Computed values

When the reaction O-H* + NiCp2 → O-Ni(C5H5)* + CpH (first ligand exchange) on hydroxylated monoclinic HfO2(-111), with 2.3 terminal OH and 2.3 bridging OH per nm² (1.31 nm² cell) is calculated with r2SCAN+rVV10 (remark: this method missed its lab check on barriers; a higher saddle may lie on the way; a spin crossing wasn't calculated; the saddle may be that of another motion), the Ea (relative to an intermediate) is 1.26 eV, the ETS − E(separated reactants) is 0.17 eV, the barrier for the back reaction out of an intermediate is 1.33 eV and the overall activation energy, largest rise from any state to a later one, with desorption included is 1.26 eV.
We ran RPBE//r2SCAN+rVV10 on the etch step (*Si)(*SiH)2Si• + C2F6(g) → (*Si)(*SiH)2SiF + CF3(CF2)(g) (the dangling bond taking F from C2F6) on Si(110), with one H on each top Si atom (1.25 nm² cell) (remark: r2SCAN+rVV10 missed its lab check on barriers; semilocal DFT tends to lower or remove radicals' barriers) and found that its activation energy from the adsorbed state is 1.07 eV, its energy of the transition state with respect to the infinitely separated reactants is 1.12 eV, its reverse activation energy relative to the adsorbed products is 1.49 eV and its overall activation energy (maximum energy rise from any state to any later state, desorption included) is 1.12 eV.